First-principles data

zinc-blende gallium arsenide [F4̄3m], I_{As} defect, charge +2, no free-carrier scattering, 1e20 defects/cm³ by r2SCAN + T-matrix and Boltzmann transport (remark: this method missed its lab check on dopants that give free carriers; the defect's scattering is probably a little low) → mean phonon scattering rate at 0.5 THz due solely to defect-induced IFC changes 0.041 ns⁻¹, mean phonon scattering rate at 1 THz due solely to defect-induced IFC changes 0.85 ns⁻¹, mean phonon scattering rate at 1.5 THz due solely to defect-induced IFC changes 9.3 ns⁻¹, mean phonon scattering rate at 2 THz due solely to defect-induced IFC changes 45 ns⁻¹, mean phonon scattering rate at 3 THz due solely to defect-induced IFC changes 32 ns⁻¹, mean phonon scattering rate at 4 THz due solely to defect-induced IFC changes 160 ns⁻¹
o-Hf₀.₅Zr₀.₅O₂(100)/a-SiO₂ heterostructure, O atom (bonded to 2 Hf at 2.08 to 2.23 Å and 2 Zr at 2.14 to 2.27 Å; 2.6 Å from the defect's centre; 5.1 Å into the orthorhombic Hf0.5Zr0.5O2 from the interface) at an O vacancy (charge +2; 5.7 Å into the orthorhombic Hf0.5Zr0.5O2 from the interface) in a stack by r2SCAN ΔSCF on HSE06 geometries (remark: atoms' shifts narrowly missed their lab check; one small model of the interface; the alloy is an ordered stand-in; atoms move off their sites; the defect has rebonded away from its first site) → core-level O 1s binding-energy shift (relative to the mean line inside the orthorhombic Hf0.5Zr0.5O2 without the defect) 0.46 eV
Si dangling-bond center (•Si≡N3) with its Si replaced by Al near the interface between SiO₂ and the underlying Si₃N₄, 2.0 Å into the amorphous Si3N4 from interface 1 by r²SCAN (remark: one site in one model; a metastable level in HSE06; the glass itself may hold the carrier; a nearby site is lower; a lower state of another sort isn't counted; the same calculation in HSE06 missed its lab check) → ε(-2/-3) − E_VBM, a-Si₃N₄ 3.41 eV
the Σ11 (110) twist grain boundary in bcc Ta by r²SCAN (remark: this method missed its lab check) → GBE 0.707 J/m^2, interface excess volume per area 0.09 Å